r2SCAN ΔSCF run on monoclinic HfO2 (P21/c), Rh on Hf's site, charge -3, atom: Rh with 4 O at 1.99 to 2.10 Å and 1 Hf at 2.70 Å, part of the defect (remark: such values missed their lab check, which had only other elements) finished: Rh 3d core-level binding energy shift relative to substitutional Rh on the Hf site in charge state -1 = -3.25 eV, initial-state component of the Rh 3d XPS chemical shift, referenced to rhodium substituting for hafnium in the -1 charge state = -3.05 eV, Rh 3d XPS shift due to final-state effects (referenced to rhodium substituting for hafnium in the -1 charge state) = -0.20 eV
r2SCAN ΔSCF run on zinc-blende SiGe, Rh_Si, an ordered alloy, charge +1, atom: Rh with 4 Ge at 2.39 Å, part of the defect (remark: such values missed their lab check, which had only other elements; the reference defect: metastable, as the same atoms form a lower defect; one k-point can split like atoms by about 0.3 eV; less sure, as charge may have moved towards the hole) finished: Rh 3d core-level binding energy shift relative to substitutional Rh on the Si site in charge state -1 = 0.92 eV, Rh 3d XPS shift due to final-state effects (referenced to rhodium substituting for silicon in the -1 charge state) = -0.14 eV
PBEsol ΔSCF on r2SCAN geometries run on HfZrO4 (Pc), Rh on Hf's site, polar orthorhombic phase, Hf and Zr in alternate (001) planes, charge -3, atom: Rh with 4 O at 2.00 to 2.08 Å and 2 Zr at 2.74 to 2.85 Å, part of the defect (remark: such values missed their lab check, which had only other elements) finished: Rh 3d core-level binding energy shift relative to substitutional Rh on the Hf site in charge state -1 = -2.09 eV